DFT results

Zr2CrAg (space group P4/mmm), on the lattice of Zr2MoAg by LAK → mean density of states in a window of roughly ±0.2 eV centred on E_F 0.957 states/eV per atom, average Fermi velocity 3.144 10⁵ m/s